Calculated properties

At the DFT-PBEsol level, S on Mo sites at the (211) twin boundary in C11b MoSi<sub>2</sub> (area per solute atom of 0.85 nm²) (remark: not checked against measurements; the solute relaxes over 1 Å off that site) shows an E<sub>seg</sub>,min (from a substitutional site in bulk MoSi<sub>2</sub>, negative if bound) of -2.17 eV.